Calculated properties

GGA-PBEsol gives hexagonal KHI₂ in P6₃/mmc, #194 a formation energy of -0.88 eV per atom.

OFR2 gives YAuNiGe2 in I-4m2 (remark: doubtful: it includes the strain energy of another functional's geometry) a formation energy of -0.55 eV per atom.

LDA predicts that Ti3NbNi2 in P4/mmm (remark: doubtful: it includes the strain energy of another functional's geometry) has a formation energy of -0.23 eV per atom.

LDA predicts that monoclinic Hf₃S₄Se₂ in Cm, #8 has a formation energy of -1.71 eV per atom.

HSE predicts that cubic Al₄Lu₃Y in Im-3m, #229 has a formation energy of -0.44 eV per atom.

MS2 gives tetragonal CuTlTe in P4/nmm, #129 (remark: doubtful: it includes the strain energy of another functional's geometry) a formation energy of -0.08 eV per atom.

SevenNet-l3i5 (machine-learned potential) predicts that PbAl2SnO6 in Amm2 has a formation energy of -2.04 eV per atom.

SCAN predicts that cubic NbTiK₂O₆ in Fm-3m, #225 has a formation energy of -2.63 eV per atom.

r2SCAN+rVV10 gives hexagonal AlZnNiZr in P-6m2, #187 a formation energy of -0.50 eV per atom.

LDA predicts that VGeO4 in I-4 (remark: doubtful: it includes the strain energy of another functional's geometry) has a formation energy of -2.13 eV per atom.

GGA-PBEsol predicts that rhombohedral Al₂Ga₂InAs₅ in R3m, #160 has a formation energy of -0.32 eV per atom.

LDA gives triclinic InNa₃I₃Cl₃ in P1, #1 (remark: doubtful: it includes the strain energy of another functional's geometry) a formation energy of -1.44 eV per atom.

r²SCAN predicts that tetragonal Sn₂VTa in I4mm, #107 has a formation energy of 0.04 eV per atom.

r²SCAN predicts that tetragonal MoLaGeN in P4/nmm, #129 has a formation energy of -0.79 eV per atom.

SCAN predicts that trigonal HgGeS in P3m1, #156 (remark: doubtful: it includes the strain energy of another functional's geometry) has a formation energy of -0.15 eV per atom.

PET-OMat-S (machine-learned potential) gives tetragonal MgPb₄S₃Se₂ in I4mm, #107 a formation energy of -0.66 eV per atom.

HSE predicts that cubic Al₈Pt₃Cu in Pm-3m, #221 has a formation energy of -0.80 eV per atom.

r²SCAN gives Ba6ZrSe5S3 in Fmm2 a formation energy of -2.24 eV per atom.

SevenNet-0+D3(BJ) (machine-learned potential) predicts that In4O4I3Br in Cm has a formation energy of -1.32 eV per atom.

r²SCAN gives hexagonal CuNaSe in P-6m2, #187 a formation energy of -0.73 eV per atom.

SCAN+rVV10 predicts that LiNbO3-type ZnSnO3 in R3c has a formation energy of -1.81 eV per atom.

RPA@r2SCAN predicts that LiZn2AlO4 in I-42m has a formation energy of -2.36 eV per atom.

PET-OMAD-S (machine-learned potential) gives tetragonal Hf₅Ta₂ in I4/mmm, #139 a formation energy of 0.09 eV per atom.

r²SCAN predicts that V2PdAsS4 in P-3m1 has a formation energy of -0.75 eV per atom.

r2SCAN+rVV10 predicts that monoclinic Y₆N₃S₂O in C2/m, #12 has a formation energy of -2.31 eV per atom.

rVV10 predicts that monoclinic gallium(II) selenide in C2/m, #12 has a formation energy of -0.54 eV per atom. As measured, GaSe (phase not stated) has a formation enthalpy of -35 kcal/mol (298 K, combustion calorimetry).

HSE predicts that Sc6SiGeC2 in Fm-3m has a formation energy of -0.84 eV per atom.

r²SCAN gives cubic RhKO₂ in Fd-3m, #227 a formation energy of -1.26 eV per atom.

r2SCAN+rVV10 gives cubic TaAlCa₂O₆ in Fm-3m, #225 a formation energy of -3.37 eV per atom.

MACE-MPA-0 (machine-learned potential) predicts that orthorhombic BiLi₄Cs₂Sb in Pmm2, #25 has a formation energy of -0.53 eV per atom.

MACE-MPA-0 (machine-learned potential) predicts that CoRuPd4Al6 in I4/mmm has a formation energy of -0.81 eV per atom.

GGA-PBEsol predicts that orthorhombic Ga₂Pb₂O₅ in Ima2, #46 has a formation energy of -1.47 eV per atom.